formula	method	reaction entropy at 298 K and 1 bar [J/(mol K)]	zero-point contribution to the reaction enthalpy [kJ/mol]
protolytic ligand substitution of ZrF₄(g) with (CH₃)₃CNH₂(g) that produces Zr((CH₃)₃CNH)F₃(g) and releases HF(g)	ωB97X-D3(BJ)	-14.8	-9.6
IrH(CO)₄ + Zn(C₂H₅)₂ → Ir(C₂H₅)(CO)₄ + ZnH(C₂H₅) (gas-phase ligand exchange)	ωB97X-D3(BJ)	-11.9	-0.7